{"compound": "CsRhS2", "space_group": "Immm", "method": "PET-OMat-S (machine-learned potential)", "bulk modulus B0 [GPa]": 24}
{"compound": "NbCu2", "space_group": "Immm", "method": "PET-OMat-S (machine-learned potential)", "remark": "doubtful: it relaxed to a cell whose proportions differ from the given one's by over 8%", "bulk modulus B0 [GPa]": 160}
{"compound": "FeB-type hafnium monosilicide", "method": "PET-OMAD-S (machine-learned potential)", "bulk modulus B0 [GPa]": 144}
{"compound": "NaZnSb (sodium zinc antimonide)", "space_group": "P63/mmc", "method": "GGA-PBEsol", "bulk modulus B0 [GPa]": 31}